MgScGa (space group P63/mmc) by HSE12s -> average DOS within approximately ±0.4 eV of the Fermi level 0.238 states/eV per atom
Ti<sub>2</sub>NbPd<sub>8</sub> (space group C2/m, no. 12) by PBEsol -> average DOS within approximately ±0.4 eV of the Fermi level 0.586 states/eV per atom